Computed values

Compound, Case, Method, Remark, Result
α-quartz silicon(IV) oxide, "germanium–copper complex (Ge_Si–Cu_i), charge +2, spin 1/2, about C1 symmetry, nucleus: Cu with 4 O at 1.88 to 2.24 Å, part of the defect and with the most spin", r2SCAN on HSE06 geometries, not checked against measurements, nuclear quadrupole coupling constant e²qQ/h of ⁶³Cu -68.1 MHz
rutile tin(IV) oxide, "copper dopant on a tin site (CuSn), charge 0, spin 3/2, about C2v symmetry, nucleus: Cu with 6 O at 1.92 to 2.08 Å, part of the defect and with the most spin", DFT-HSE06, not checked against measurements; the ground state is unsure, nuclear quadrupole coupling constant e²qQ/h of ⁶³Cu -14.7 MHz; ηQ 0.42